Calculated properties

- α-cristobalite SiO2(101) with 4.9 single silanols per nm², reaction O-Hf(C5H5)(NMe2)2* + O3 → O-Hf(NMe2)2(C5H5O3)* (oxidant's insertion; following O-H* + HfCp(NMe2)3 → O-Hf(C5H5)(NMe2)2* + HNMe2; the grafted Hf is bonded to one O of the surface), 1.63 nm² cell: r2SCAN+rVV10 final-state C–O bond length (shorter of the two bonds formed) 1.46 Å, length of the longer of the two newly formed C–O bonds in the product 1.46 Å